Calculated properties

Ho3Cu4Si4 in No. 71
functional: r2SCAN meta-GGA
remark: metallic, and in good metals electrons carry most of the heat
Pugh ratio (K/G): 1.38
vl: 5.42 km s⁻¹
S-wave velocity VS: 3.29 km s⁻¹
average speed of sound: 3.63 km s⁻¹
Debye temperature TD: 426 K
theoretical minimum κL: 1.0 W/mK